Calculated properties

Q: What does r2SCAN meta-GGA give for N replacing P complexed with a Ga vacancy in GaP (lowest-energy configuration for each charge state) (remark: not checked against measurements)?
A: The transition level above valence band (-1/-2) is 0.58 eV, the pressure coefficient of the transition level's height above the valence band (-1/-2) is -10 meV/GPa and the pressure coefficient of the transition level's depth below the conduction band (-1/-2) is -9 meV/GPa.

Task: estimate the harmonic transition-state theory on optB88-vdW//rev-vdW-DF2 result for the reaction Ta(CO)2* → Ta(CO)* + CO* on N-terminated ε-TaN(10-11) (remark: the same calculation in rev-vdW-DF2 missed its lab check on barriers; a lower minimum than the products' lies just after the saddle).
Answer: log10 of the backward rate constant in s⁻¹ (300 °C, per site at unit coverages) 13.1

Q: What does DFT-LDA give for layered hexagonal (held flat) Al0.67Sc0.33N with As on 4.17% of the anion sites (stress-free, one quasi-random Al32Sc16N46As2 cell) (remark: not checked against measurements)?
A: The energy relative to the wurtzite phase is 98.5 meV per formula unit.

Q: What does HSE06 hybrid DFT give for Ba replacing Zr in HfZrO4 (No. 65) (remark: this charge state isn't settled)?
A: The distance from the Ba atom to its nearest neighbour, O (charge +2) is 2.36 Å, the displacement of the Ba atom from the lattice site (charge +2) is 0.73 Å, the distance from the Ba atom to its nearest neighbour, O (charge -2) is 2.40 Å and the displacement of the Ba atom from the lattice site (charge -2) is 0.35 Å.